Simulation summary

ordered Ga$_{0.5}$Al$_{0.5}$N [P3m1] by PET-OMat-S (machine-learned potential) => relative energy vs. the Pmn21 polymorph 2.67 meV per atom
ordered Mg$_{0.5}$Zn$_{0.5}$O [R-3m] by PW91 (remark: doubtful: it includes the strain energy of another functional's geometry) => relative energy vs. the Pmn21 polymorph 17.81 meV per atom
HInO$_{2}$ [Pnnm] by LDA => relative energy vs. the Pmn21 polymorph 0.21 meV per atom
chalcopyrite AgGaS$_{2}$ by LAK (remark: doubtful: it includes the strain energy of another functional's geometry) => relative energy vs. the Pmn21 polymorph -117.3 meV per atom
TiVO4 [I-4m2], started as Imm2 by SCAN (remark: doubtful: it includes the strain energy of another functional's geometry) => relative energy vs. the Pmn21 polymorph -37.79 meV per atom
CaMgF4 [Cmc21] by PET-MAD-S 1.6+D3(BJ) (machine-learned potential) => relative energy vs. the Pmn21 polymorph -59.71 meV per atom
CdMnTe$_{2}$ [P4/mmm] by MACE-MPA-0 (machine-learned potential) (remark: not the ground state) => relative energy vs. the Pmn21 polymorph 132.9 meV per atom
ordered ZnS$_{0.5}$Se$_{0.5}$ [P-4m2] by PBE (remark: doubtful: it includes the strain energy of another functional's geometry) => relative energy vs. the Pmn21 polymorph -3.51 meV per atom